Simulation summary

Calculations on the (101) surface of PaBr4 (I41/amd) (11.8 Å film) with r2SCAN meta-GGA (remark: doubtful: the cells may differ in a second way, such as a distortion that only some of them made, so their differences needn't come from the stated change) yield an electron affinity of 4.81 eV.

Calculations on a sheet of SbVC2 (R3m) (2 layers) with DFT-LDA (remark: doubtful) yield an electron affinity of 5.72 eV.

Calculations on the (11-20) facet of Ca$_{2}$PI (R-3m, No. 166) (slab thickness = 17.2 Å) with DFT-LDA yield an electron affinity of 2.74 eV.

With DFT (PBEsol), we obtain for the (100) facet of BiSrBa (Imm2, No. 44) (slab thickness = 5.1 Å) an electron affinity of 2.00 eV.

With PBE+D3, we obtain for the (100) surface of rutile SnO2 (P42/mnm) (4.8 Å film) an electron affinity of 6.69 eV. As measured, SnO2 (P42/mnm) has an electron affinity of 4.8 eV.

Calculations on the (010) facet of ZrGeO$_{4}$ (Cmmm, No. 65) (slab thickness = 6.7 Å) with HSE06@PBE yield an electron affinity of 5.15 eV.

With r2SCAN+D4, we obtain for a (11-20) thin film of AlGaInAs$_{3}$ (≈8-Å-thick layer with the outermost As substituted by Sb, indices in the ordered crystal's lattice basis) an electron affinity of 3.94 eV.

With PBE+D3(BJ)+SOC, we obtain for the (110) facet of zinc-blende MgSe (slab thickness = 10.5 Å) an electron affinity of 3.43 eV.